Computed values

r²SCAN gives U4ReOsAl6 (P-3m1) (remark: doubtful) an energy of formation of -0.38 eV/atom.
r²SCAN gives tetragonal VCs$_{2}$F$_{4}$ (I4/mmm, No. 139) (remark: not the ground state) an energy of formation of -3.04 eV/atom.
GGA-PBEsol gives monoclinic InCd$_{2}$Sc$_{3}$O$_{8}$ (Cm, No. 8) an energy of formation of -2.44 eV/atom.
r2SCAN+rVV10 predicts that tetragonal Zr$_{2}$Ge (I4/mmm, No. 139) has an energy of formation of -0.78 eV/atom.
SevenNet-l3i5 (machine-learned potential) gives tetragonal Nb$_{4}$Ba$_{2}$LiNaO$_{12}$ (I4/mmm, No. 139) an energy of formation of -2.57 eV/atom.
r2SCAN+D3(BJ) gives a 2D slab of monoclinic Pt$_{2}$HfS$_{3}$Se$_{3}$ (Cm, No. 8) (1L nanosheet) an energy of formation of -0.74 eV/atom.
GGA-PBEsol predicts that rhombohedral CuCo$_{7}$ (R$\bar{3}$m, No. 166) has an energy of formation of 0.04 eV/atom.
r²SCAN gives Ag1 Cu1 Ga2 Se2 Te2 (C2) an energy of formation of -0.42 eV/atom.
OFR2 predicts that monoclinic Al$_{5}$Ni$_{3}$Co$_{2}$ (C2/m, No. 12) (remark: doubtful: it includes the strain energy of another functional's geometry) has an energy of formation of -0.62 eV/atom.
LDA predicts that cubic Cs$_{2}$SiF$_{6}$ (cesium hexafluorosilicate) (Fm$\bar{3}$m, No. 225) has an energy of formation of -3.40 eV/atom. Measurements on it find a formation enthalpy of -2801 kJ/mol (298 K).
LDA+SOC predicts that orthorhombic Hf$_{4}$Cu$_{4}$Ge$_{2}$Si$_{2}$Bi$_{3}$Sb (Fmm2, No. 42) (remark: doubtful: it includes the strain energy of another functional's geometry) has an energy of formation of -0.17 eV/atom.
HSE predicts that Ba2CuF6 (Cmce) has an energy of formation of -3.34 eV/atom.
HSE gives W3OsS4 (P-1) an energy of formation of -0.21 eV/atom.
r2SCAN+rVV10 predicts that trigonal Nb$_{3}$TiS$_{8}$ (P$\bar{3}$m1, No. 164) (remark: doubtful: it includes the strain energy of another functional's geometry) has an energy of formation of -1.30 eV/atom.
SG4 gives orthorhombic AuLa$_{2}$ (Pnma, No. 62) (remark: doubtful: it includes the strain energy of another functional's geometry) an energy of formation of -0.51 eV/atom.
r²SCAN gives orthorhombic Ag$_{3}$KCl$_{5}$F (Amm2, No. 38) an energy of formation of -1.00 eV/atom.
MACE-MPA-0 (machine-learned potential) predicts that tetragonal Co$_{8}$V (I4/mmm, No. 139) has an energy of formation of -0.02 eV/atom.
optB88-vdW gives trigonal WTa$_{2}$TiN$_{4}$ (P3m1, No. 156) (remark: doubtful: it includes the strain energy of another functional's geometry) an energy of formation of -1.22 eV/atom.
rev-vdW-DF2 gives 1T-titanium disulfide an energy of formation of -1.47 eV/atom. As measured, it has a formation enthalpy of -400.8 kJ/mol (298.15 K).
r²SCAN gives hexagonal SnCa$_{3}$ (P6$_{3}$/mmc, No. 194) an energy of formation of -0.53 eV/atom.
GGA-PBEsol gives tetragonal Sc$_{4}$Y$_{3}$N$_{7}$ (I4mm, No. 107) an energy of formation of -1.90 eV/atom.
SCAN+rVV10 gives tetragonal Cu$_{4}$Al$_{4}$RhAg (P4/m, No. 83) an energy of formation of -0.50 eV/atom.
GGA-PBEsol predicts that triclinic Pb$_{7}$S$_{2}$Se$_{2}$Te$_{3}$ (P$\bar{1}$, No. 2) (remark: doubtful: it relaxed to a cell whose proportions differ from the given one's by over 8%) has an energy of formation of -0.46 eV/atom.
GGA-PBEsol gives In3P2As (Pm) an energy of formation of -0.20 eV/atom.